First-principles data

Within r2SCAN, CaSc2ZrO6 (R3) is found to have an elastic stiffness constant C11 of 299 GPa, an elastic stiffness constant C12 of 145 GPa, an elastic stiffness constant C13 of 97.1 GPa, an elastic stiffness constant C33 of 220 GPa, an elastic stiffness constant C44 of 74.3 GPa and an elastic stiffness constant C14 of 10.0 GPa.

Within HSE06, Ba₅Se₄S (Immm) is found to have a calculated E_gap of 2.84 eV.

Within r2SCAN+rVV10, C₈H₇KS₂ (P2₁/c) is found to have an avg. Bader vol. (K) of 21.0 Å3, an avg. Bader vol. (C) of 10.9 Å3, an avg. Bader vol. (H) of 6.7 Å3 and an avg. Bader vol. (S) of 32.8 Å3.

The 99Ru Mössbauer spectrum of Y₂RuPdC (P4/mmm) was studied in r2SCAN, where its chemical isomer shift of Ru relative to ruthenium metal equals 0.02 mm/s, its Ru quadrupole coupling constant equals -2.33 mm/s, its zz component of the Ru electric-field-gradient tensor in its principal axis system equals -30.1 ×10²¹ V/m² and its electric field gradient asymmetry η at the ruthenium nucleus equals 0.00.

Ba₂GdUO₆ (C2/m) was studied in r2SCAN+U, where its energy above hull (E_hull) equals 0.0 meV/atom and its theoretical density equals 7.58 g/cc.

La₂IrPd₃Ge₄ (P4̄m2) was studied in r2SCAN, where its Pd 4d PDOS per atom integrated over occupied states equals 9.2, its centre of gravity of the occupied Pd 4d states with respect to the Fermi energy equals -3.81 eV, its Ge 4s PDOS per atom integrated over occupied states equals 1.4, its centre of gravity of the occupied Ge 4s states with respect to the Fermi energy equals -8.98 eV, its Ge 4p PDOS per atom integrated over occupied states equals 2.8 and its centre of gravity of the occupied Ge 4p states with respect to the Fermi energy equals -3.41 eV.

La₃WC₃ (Cmcm) was studied in r2SCAN, where its ε2 at 0.5 eV excluding the intraband (Drude) term equals 14, its ε2 at 0.75 eV excluding the intraband (Drude) term equals 13, its ε2 at 1 eV excluding the intraband (Drude) term equals 10, its ε2 at 1.25 eV excluding the intraband (Drude) term equals 13, its ε2 at 1.5 eV excluding the intraband (Drude) term equals 12 and its ε2 at 2 eV excluding the intraband (Drude) term equals 14.

YMg₃Co (P2₁/m) was studied in r2SCAN, where its largest local spin moment inside an integration sphere equals 1.27 μ_B.

Within r2SCAN, AlB2-type BaGa₂ is found to have a Ba 5d projected DOS at the Fermi level (states/eV per Ba atom) of 0.57, a Ga 4s projected DOS at the Fermi level (states/eV per Ga atom) of 0.006 and a Ga 4p projected DOS at the Fermi level (states/eV per Ga atom) of 0.58.

Sc₄HfRu₅ (P4/mmm) was studied in r2SCAN, where its unscreened plasma frequency equals 6.46 eV, its Fermi-surface rms average of vF equals 6.55 ×10⁵ m/s, its interconnect figure of merit ρλ equals 8.34 ×10⁻¹⁶ Ω m², its ħω_p,min equals 5.97 eV, its maximum plasma frequency equals 6.70 eV and its best-axis ρλ equals 7.87 ×10⁻¹⁶ Ω m².

SrAu₉In₂ (R3̄m) was studied in r2SCAN, where its mean net atomic charge of Sr from Bader analysis equals 1.51 e, its mean net atomic charge of Au from Bader analysis equals -0.30 e and its mean net atomic charge of In from Bader analysis equals 0.59 e.

Within r2SCAN, Nb₂Mn₃Si (P6₃/mmc) is found to have a shortest Mn–Mn distance of 2.40 Å, a distance between the nearest manganese and silicon atoms of 2.44 Å and a distance between the nearest niobium and manganese atoms of 2.83 Å.